Calculated properties

LiYSe2 (space group R-3m)
functional: r²SCAN
⟨q_Bader⟩(Li): 0.91 e
⟨q_Bader⟩(Y): 1.96 e
⟨q_Bader⟩(Se): -1.44 e

FrAg2AuS2 (space group C2/m)
functional: r2SCAN+rVV10
m*h,b: 0.40 mₑ
mh* at 3° from [101]: 0.55 mₑ
effective hole mass along a direction tilted 23° from the c axis: 1.3 mₑ